TaSTe (F-43m) | AM05 | cell volume per atom: 23.9 Å³ per atom